Computed values

| compound | symmetry | functional | result |
|---|---|---|---|
| CaTh2Ge2 | P4/mbm, #127 | r2SCAN | theoretical density 8.01 g/cm^3; cohesion energy 5.07 eV atom⁻¹; density of states at the Fermi energy 0.39 per eV per atom |
| MnFe2B3 | Cmcm, #63 | r2SCAN | theoretical density 6.71 g/cm^3; decomposition energy ΔEd (compound minus competing phases) 17 meV atom⁻¹; cohesion energy 5.52 eV atom⁻¹; density of states at the Fermi energy 0.43 per eV per atom |